DFT results

Compound; Symmetry; Method; Result
hexagonal Mg14SiSb; P-6m2, No. 187; DFT (r2SCAN); ΔH_f -0.01 eV per atom
Tb2Rh3Sn5; Cmc21; DFT (r2SCAN); incompressibility 110 GPa
monoclinic Tl2Y2PaS6; C2/m, No. 12; r²SCAN+rVV10; "d_NN(Pa–S) 2.73 Å; d_NN(Y–S) 2.74 Å; d_NN(Tl–S) 3.22 Å"
rhombohedral RhIr; R-3m, No. 166; DFT (r2SCAN); "imaginary part of the interband dielectric function at 0.5 eV 122; imaginary part of the interband dielectric function at 0.75 eV 79; imaginary part of the interband dielectric function at 1 eV 52; imaginary part of the interband dielectric function at 1.25 eV 42; imaginary part of the interband dielectric function at 1.5 eV 41; imaginary part of the interband dielectric function at 2 eV 37"